Computed values

Q: What does HISS give for Cs2GeCl5Br (I4mm)?
A: The computed smallest direct gap is 3.872 eV, the hole mass (harmonic mean over directions) is 1.608 m_e, the shear modulus (Hill average) is 5.35 GPa, the Young's modulus (Hill average) is 13.56 GPa, the elastic constant C11 is 18.48 GPa and the elastic constant C12 is 4.95 GPa.

Q: What does MACE-MPA-0 (machine-learned potential) give for Ti₃In (No. 139) (uniaxial strain ε = -1% along [001])?
A: The energy relative to the unstrained cell is 0.491 meV/atom and the uniaxial stress, positive in tension is -0.847 GPa.